Calculated properties

## La4BiSeS2 (P2/m)
r2SCAN+rVV10 results
ωp: 2.75 eV
r.m.s. Fermi speed: 4.46 ×10⁵ m/s
λ × ρ0: 30.1 ×10⁻¹⁶ Ω m²
ωp,min: 2.40 eV
largest principal plasma frequency: 3.08 eV
ρλ product along the best axis: 24.6 ×10⁻¹⁶ Ω m²

## IrAgZn2 (#123)
DFT (r2SCAN) results
ωp: 6.60 eV
r.m.s. Fermi speed: 9.71 ×10⁵ m/s
λ × ρ0: 11.2 ×10⁻¹⁶ Ω m²
ωp,min: 4.89 eV
largest principal plasma frequency: 7.31 eV
ρλ product along the best axis: 9.23 ×10⁻¹⁶ Ω m²

## Ba6Pd2Ga (#69)
r2SCAN+rVV10 results
ωp: 2.10 eV
r.m.s. Fermi speed: 3.33 ×10⁵ m/s
λ × ρ0: 38.8 ×10⁻¹⁶ Ω m²
ωp,min: 1.73 eV
largest principal plasma frequency: 2.57 eV
ρλ product along the best axis: 26.1 ×10⁻¹⁶ Ω m²

## Ni2IrPdAl4 (#166)
DFT (r2SCAN) results
ωp: 5.15 eV
r.m.s. Fermi speed: 6.32 ×10⁵ m/s
λ × ρ0: 13.1 ×10⁻¹⁶ Ω m²
ωp,min: 4.70 eV
largest principal plasma frequency: 5.36 eV
ρλ product along the best axis: 11.9 ×10⁻¹⁶ Ω m²

## Ti2WSn (#123)
DFT (r2SCAN) results
ωp: 3.43 eV
r.m.s. Fermi speed: 3.58 ×10⁵ m/s
λ × ρ0: 16.4 ×10⁻¹⁶ Ω m²
ωp,min: 3.29 eV
largest principal plasma frequency: 3.70 eV
ρλ product along the best axis: 13.8 ×10⁻¹⁶ Ω m²

## ZnPt2RhO6 (Cmmm)
DFT (r2SCAN) results
ωp: 2.17 eV
r.m.s. Fermi speed: 2.33 ×10⁵ m/s
λ × ρ0: 35.1 ×10⁻¹⁶ Ω m²
ωp,min: 0.75 eV
largest principal plasma frequency: 3.52 eV
ρλ product along the best axis: 16.8 ×10⁻¹⁶ Ω m²

## Zr2FeNi3 (#166)
DFT (r2SCAN) results
ωp: 3.21 eV
r.m.s. Fermi speed: 2.48 ×10⁵ m/s
λ × ρ0: 13.2 ×10⁻¹⁶ Ω m²
ωp,min: 3.14 eV
largest principal plasma frequency: 3.35 eV
ρλ product along the best axis: 11.7 ×10⁻¹⁶ Ω m²

## LaZrZn4 (#191)
DFT (r2SCAN) results
ωp: 3.17 eV
r.m.s. Fermi speed: 3.82 ×10⁵ m/s
λ × ρ0: 20.4 ×10⁻¹⁶ Ω m²
ωp,min: 1.23 eV
largest principal plasma frequency: 3.79 eV
ρλ product along the best axis: 14.6 ×10⁻¹⁶ Ω m²

## Ca2AuZn (#11)
DFT (r2SCAN) results
ωp: 4.52 eV
r.m.s. Fermi speed: 5.53 ×10⁵ m/s
λ × ρ0: 14.5 ×10⁻¹⁶ Ω m²
ωp,min: 3.47 eV
largest principal plasma frequency: 5.61 eV
ρλ product along the best axis: 9.96 ×10⁻¹⁶ Ω m²

## CuCr4GeS8 (F-43m)
DFT (r2SCAN) results
ωp: 1.14 eV
r.m.s. Fermi speed: 2.89 ×10⁵ m/s
λ × ρ0: 113 ×10⁻¹⁶ Ω m²
transport spin polarization: -38 %

## Cu5In2S7 (#5)
DFT (r2SCAN) results
ωp: 2.76 eV
r.m.s. Fermi speed: 3.11 ×10⁵ m/s
λ × ρ0: 22.0 ×10⁻¹⁶ Ω m²
ωp,min: 2.56 eV
largest principal plasma frequency: 2.93 eV
ρλ product along the best axis: 18.8 ×10⁻¹⁶ Ω m²

## Zr3Cu2 (#139)
DFT (r2SCAN) results
ωp: 4.08 eV
r.m.s. Fermi speed: 4.05 ×10⁵ m/s
λ × ρ0: 12.7 ×10⁻¹⁶ Ω m²
ωp,min: 2.79 eV
largest principal plasma frequency: 4.59 eV
ρλ product along the best axis: 9.99 ×10⁻¹⁶ Ω m²

## Zr3Pd4Zn2 (C2/m)
DFT (r2SCAN) results
ωp: 2.92 eV
r.m.s. Fermi speed: 3.00 ×10⁵ m/s
λ × ρ0: 18.6 ×10⁻¹⁶ Ω m²
ωp,min: 2.80 eV
largest principal plasma frequency: 3.01 eV
ρλ product along the best axis: 17.1 ×10⁻¹⁶ Ω m²

## SrPdP (P213)
DFT (r2SCAN) results
ωp: 1.17 eV
r.m.s. Fermi speed: 2.55 ×10⁵ m/s
λ × ρ0: 101 ×10⁻¹⁶ Ω m²

## CrTi3S6 (#148)
DFT (r2SCAN) results
ωp: 2.14 eV
r.m.s. Fermi speed: 2.81 ×10⁵ m/s
λ × ρ0: 31.4 ×10⁻¹⁶ Ω m²
ωp,min: 1.10 eV
largest principal plasma frequency: 2.51 eV
ρλ product along the best axis: 23.4 ×10⁻¹⁶ Ω m²

## AuBi2 (#164)
r2SCAN+rVV10 results
ωp: 7.45 eV
r.m.s. Fermi speed: 11.4 ×10⁵ m/s
λ × ρ0: 10.6 ×10⁻¹⁶ Ω m²
ωp,min: 6.63 eV
largest principal plasma frequency: 7.84 eV
ρλ product along the best axis: 9.81 ×10⁻¹⁶ Ω m²